crystal & symmetry & case & theory & remark & result \\
\hline
bare β-Si3N4(0001) & - & band of the antisymmetric Si-N stretch of N bonded to Hf and two Si (mixed with the Hf-N stretch of N bonded to Hf and two Si; one mode per cell) at the reacting site after the step Hf(NEtMe)4 → Hf(NEtMe)3* + NEtMe*, 1.5 nm² cell & rev-vdW-DF2 & such values missed their lab check in r2SCAN+rVV10; the product may have lower forms & harmonic frequency 920 1/cm \\
RuCl4/SiH(CH3)3 process for Ru, RuCl4(g) + 4 SiH(CH3)3(g) → Ru(s) + 4 SiCl(CH3)3(g) + 2 H2(g) & - & - & optB88-vdW//rev-vdW-DF2 & this method missed its lab check, putting depositions too far uphill & ZPE-uncorrected reaction energy (electronic energies only) -5.86 eV; reaction free energy at 200 °C with each gas at 1 bar -6.19 eV; reaction free energy at 300 °C with each gas at 1 bar -6.25 eV; reaction free energy at 400 °C with each gas at 1 bar -6.32 eV \\
dissociation of adsorbed CH2CHCHCHCHCHCC into adsorbed CHCHCHCHCHCHCC and H on Cu(111) & - & - & r²SCAN+rVV10//rev-vdW-DF2 & not checked against measurements & reaction energy at infinite separation of the adsorbed species 0.25 eV \\
a-SiO2 slab with 4.1 surface OH per nm² & - & reaction Mo(CO)6 → Mo(CO)5* + CO at a full inhibitor layer of pivalic acid (bound by tBuCOOH + OH* → C5H9O2* + H2O; 2.8 per nm²), 1.45 nm² cell, gas at 10 Pa & transition-state theory on r²SCAN+rVV10 & not checked against measurements; one patch of a glass that a learned potential made; the slab has a lower form; with estimated vibrations & log10 of the site-normalized net reaction rate in s⁻¹ at 150 °C, with competing channels neglected -18.6; log10 of the site-normalized net reaction rate in s⁻¹ at 250 °C, with competing channels neglected -15.1; log10 of the site-normalized net reaction rate in s⁻¹ at 350 °C, with competing channels neglected -12.7 \\
monoclinic As2Se3 & C2/m & Cu-on-As substitution, on the 4i site with 6 Se neighbours at a mean 2.68 Å & r²SCAN+rVV10 with HSE06 band edges & a charge may not be stable; a lower state may be missing; a further charge may be stable; this method missed its lab check & lowest stable charge state q -4 e \\
the gas-phase dissociative ionization e⁻ + RuHF2 → RuF2 + H⁺ + 2 e⁻ & - & - & CCSD(T)//ωB97X-D3(BJ) & not checked against measurements & reaction threshold energy from thermochemistry at 0 K 15.91 eV \\
bare Si(100), with buckled dimers (p(2×2)) & - & SiH3Cl adsorbed, 1.18 nm² cell, gas at 10 Pa & transition-state theory on rev-vdW-DF2//r²SCAN+rVV10 & this method missed its lab check on desorption & log₁₀ of the equilibrium fractional surface coverage of the undissociated molecule at 250 °C, reactions excluded -7.3 \\
adsorbate-free CoSi2(111) cut to expose an intact Si-Co-Si sandwich layer & - & surface Si atom (bonded to 3 Co and 3 Si, and to C of the adsorbate; level with the adsorbate-free surface's top heavy atom) beside reacted ZnEt2 (split into C2H5Zn (on Co and Si) and C2H5 (on Si)), coverage 0.91 per nm² & RPBE ΔSCF on r²SCAN+rVV10 geometries & its lab check passed, but had no case like this; other products may be lower & Si 2p3/2 binding energy (referenced to the Fermi level, calibrated to one measured line) 99.05 eV; ΔBE(Si 2p3/2) vs. the substrate peak -0.45 eV \\
pristine (0001) facet of α-phase Al2O3 & - & N atom (bonded to H, N and C; donating an H bond to O) of intact adsorbed benzotriazole, coverage 0.73 per nm² & r²SCAN on r²SCAN+rVV10 geometries & - & ground-state Bader charge of N -0.86 e; net Bader charge of the core-ionized nitrogen atom, core-hole charge included -0.91 e; number of electrons gained by the adsorbate on core-hole formation from Bader analysis, which overestimates the charge transfer 0.14 \\
splitting of SiI2CH2CHCH2* into CH2CHCH2* + SiI2* on the mixed cobalt/silicon-terminated CoSi(100) surface & - & - & rev-vdW-DF2 & this method missed its lab check; a pose with a barely broken bond is lower; close to its periodic image, so may depend on the cell's size & reaction barrier measured from the adsorbed reactant 0.72 eV \\
abstraction reaction NbI5 + CH3 → NbI4 + CH3I in the gas phase & - & - & ωB97X-D3(BJ) & - & ΔSr(T = 298 K, P = 1 bar) 18.1 J/(mol K); ΔZPE_rxn 17.2 kJ mol⁻¹ \\
amorphous phase of In-Ga-Zn-O with 1:1:4 cation stoichiometry & - & O atom (bonded to 1 In and 3 Zn; 3.04 Å from the defect) at an O vacancy (charge 0; the missing O was bonded to 4 Zn; nearest metals Zn at 1.7 Å, Zn at 1.9 Å, Zn at 1.9 Å, Zn at 3.0 Å and In at 3.4 Å) & HSE06 on r²SCAN geometries & such values missed their lab check; a learned potential made the glass & oxygen-17 quadrupolar coupling C_Q 3.64 MHz \\
wz-Ga0.75Sc0.25N with a cation-site Gd concentration of 8.33% & - & stress-free, one quasi-random Ga32Sc12Gd4N48 cell, single domain & DFT-HSE06 & not checked against measurements & stiffness matrix element C11 272 GPa; stiffness matrix element C12 137 GPa; stiffness matrix element C13 117 GPa; stiffness matrix element C33 230 GPa; stiffness matrix element C44 77 GPa \\
loss of H⁺ from the neutral complex [WOF4(H2O)] to give [WOF4(OH)]⁻ in water & - & - & ωB97M-V/SMD//B3LYP-D4 with 12 explicit outer waters plus a DLPNO-CCSD(T) correction found without them & the same calculation in ωB97M-V/SMD missed its lab check; the method's mean absolute error on like measurements is 1.9 log units & pK_a at 25 °C -2.2 \\
tetragonal Os2LuSi2 & I4/mmm & - & TASK & not checked against measurements & spin-summed Fermi surface area 25.7 Å⁻²; average Fermi velocity 5.68 ×10⁵ m/s; N(EF) 0.498 states/(eV atom) \\
Co & P63/mmc & cleavage through a sheet of Ge on Co sites in the (0001) plane, 4.78 Ge per nm² or 1 per 4 primitive cells of the plane, neutral cell, cut between atomic planes 1.98 Å apart & DFT-PBEsol & - & decohesion energy without relaxation at a separation of 2.2 Å beyond the equilibrium interplanar spacing 4.083 J m⁻²; energy per unit area to pull the two halves far apart without relaxation 4.364 J m⁻² \\
bare amorphous InGaZnO4 & - & F atom (in a molecule with no bond to the surface; bonded to Cl; 2.0 Å above the adsorbate-free surface's top heavy atom) of intact adsorbed ClF3, coverage 0.86 per nm² & HSE06 ΔSCF on r²SCAN+rVV10 geometries & not checked against measurements; one small patch, and a learned potential made the glass; partly dissociated, with a bond stretched by over 18%; at best metastable, as a reacted form is lower; less sure, as electrons probably drifted into a level that the hole pulls down; a charge-transfer final state, so the main line may lie higher & F 1s core-level binding energy shift ΔEB referenced to F in the 1.61 Å F–Cl bond of the free ClF3 molecule -4.06 eV \\
gaseous NiOF & - & name: fluorooxonickel & ωB97M-V//ωB97X-D3(BJ) & - & contribution of nickel 3d atomic orbitals to the molecular orbital that loses an electron on vertical ionization 100 %; r.m.s. radius of the orbital that loses an electron on vertical ionisation 0.7 Å \\
CH3I/IrSi(011), Si-terminated, axes b < a < c & - & - & rev-vdW-DF2 & - & change in zero-point energy upon adsorption 0.01 eV; net atoms-in-molecules (AIM) charge of the adsorbate 0.13 e; work function shift on adsorption at 1 adsorbate per 1.57 nm² -0.47 eV; highest-frequency harmonic mode of the adsorbate 3103 1/cm \\
gaseous AlH(vinyl) & - & name: hydrido(vinyl)aluminium & ωB97M-V//ωB97X-D3(BJ) & - & contribution of aluminum 3p atomic orbitals to the molecular orbital holding the excess electron in the relaxed anion 48 %; contribution of aluminum 3s atomic orbitals to the molecular orbital holding the excess electron in the relaxed anion 32 %; contribution of hydrogen 1s atomic orbitals to the molecular orbital holding the excess electron in the relaxed anion 9 %; contribution of carbon 2p atomic orbitals to the molecular orbital holding the excess electron in the relaxed anion 5 %; fraction of the excess-electron orbital not spanned by the occupied free-atom shells at the anion equilibrium geometry 4 %; RMS orbital radius of the additional electron in the relaxed negative ion 2.1 Å \\
tetragonal Cu2BaAs2 & I4/mmm & r2SCAN structure & r²SCAN with spin–orbit coupling & - & average Fermi velocity 5.68 ×10⁵ m/s \\
WOS + O channel of gas-phase WO2S dissociation & - & - & ωB97M-V//ωB97X-D3(BJ) & not checked against measurements; a ground state's spin is unsure; spin-contaminated & dissociation energy at 0 K 6.24 eV \\
monoclinic HfO2(001) on amorphous SiO2 & - & O atom (bonded to 2 Si at 1.62 to 1.64 Å with an angle of 135°; 5.5 Å from the defect's centre; 3.7 Å into the amorphous SiO2 from the interface) at an O vacancy (charge -1; spin moment 1 μB; 0.5 Å into the monoclinic HfO2 from the interface) in a stack & PBEsol ΔSCF on HSE06 geometries & atoms' shifts narrowly missed their lab check; one small model of the interface; the mean of any spin-split line; includes this model's interface dipole & EB(O 1s) − mean EB(O 1s, interior of defect-free monoclinic HfO2) 1.29 eV \\
fluorinated rutile SnO2(110), with 4.7 terminal F and 4.7 bridging F per nm², after replacing 0.8 O per nm² by 2 F each & - & 1.29 nm² cell & r²SCAN+rVV10 & a rebuilt layer, which a real surface needn't reach; from a provisional projection; sensitive to the slab's thickness & average Sn-O back-bond ICOHP before surface modification (bonds that stay intact, surface Sn that receives 1 added F) -4.37 eV; average Sn-O back-bond ICOHP after surface modification (unbroken bonds, surface Sn with 1 added F) -4.54 eV \\
freestanding HfO2 membrane with (101) faces and 8 cation layers, derived from the polar oIII polymorph (Pca2_1) & - & polar axis c, at +1.5% biaxial strain, bare & r²SCAN on r²SCAN+rVV10 geometries & not checked against measurements; it may have no barrier to the lower form; only metastable & vacuum level offset ΔE_vac (positive polar face minus negative polar face) -2.13 eV \\
amorphous phase of In-Ga-Zn-O with 1:1:2 cation stoichiometry & - & Ga atom (neighbours O at 1.81, 1.83 and 1.84 Å; nearest metal Ga at 3.16 Å; 1.81 Å from the defect) with the most spin in its sphere at an O vacancy (charge +1; the missing O was bonded to 1 Ga and 3 Zn; nearest metals Ga at 1.8 Å, Zn at 2.1 Å, Zn at 2.2 Å, Zn at 2.2 Å and In at 2.9 Å) & DFT-r2SCAN & not checked against measurements; a learned potential made the glass; it may ionize in a larger cell; this method's Ga and In couplings were 30 to 70% too small in two measured radicals; the isotropic part lacks core polarization; this form is never the stable one in HSE06 & Ga-69 isotropic HFCC 939 MHz; ⁶⁹Ga principal hyperfine coupling (smallest in magnitude) 894 MHz; intermediate-magnitude ⁶⁹Ga A-tensor principal component 899 MHz; ⁶⁹Ga hyperfine coupling Azz (largest-magnitude principal value) 1022 MHz \\
zinc blende GeSi & - & Sr-on-Si substitution & DD-RSH-CAM & not converged with the cell's size; a charge may not be stable & acceptor ionization energy (0/−1) 0.59 eV; (0/−1) CTL below the CBM 0.42 eV \\
gas-phase reaction Ti(vinyl)(OMe)3 → TiH(OMe)3 + C2H2 & - & - & PBE0-D3(BJ) & not checked against measurements & ΔH‡_298K for a single step 212.6 kJ mol⁻¹; entropy of activation at 298 K and 1 bar (one step) -9 J/(mol K) \\
first transition state in the aqueous cleavage of the Si-Si bond of Si(OH)-Si across the dimer of a nine-atom cage cut from Si(100) and capped with H (a cluster model of silicon) by HF & - & 3 further explicit waters, etchant at 1 mol/L, associative path; at this point: Si-F forms and 2 H transfers & ωB97M-V/SMD//B3LYP-D4 & - & Wiberg bond index of the Si–Si bond to the leaving group 0.90; IAO atomic charge at the Si centre 0.73 e; IAO partial charge of the leaving silicon atom -0.01 e; WBI(Si–F, forming) 0.26 \\
bare (111) surface of cubic bixbyite In2O3 & - & Cl atom (in ClMoO2; bonded to Mo) of reacted MoO2Cl2 (split into ClMoO2 (on In and O) and Cl (on In)), coverage 0.56 per nm² & HSE06 ΔSCF on r²SCAN+rVV10 geometries & its lab check passed, but had no case like this; other products may be lower & Cl 2p3/2 BE (vs. E_vac of the adsorbate-free surface, one-point calibration to experiment) 205.31 eV \\
dissociation of adsorbed Al(C2H5)2(acac) into adsorbed Al(C2H5)2 and adsorbed acac on Al/Co-terminated CoAl(110) & - & acac: acetylacetonate & optB88-vdW//rev-vdW-DF2 & this method puts whole depositions too far uphill; the program warned about an electronic state & reaction energy at infinite separation of the adsorbed species 0.56 eV \\
bond scission in a free Fe(CO)2(NO) molecule to form Fe(CO)(NO) and CO & - & - & B2GP-PLYP-D3(BJ)//ωB97X-D3(BJ) & not checked against measurements & dissociation energy at 0 K 1.41 eV \\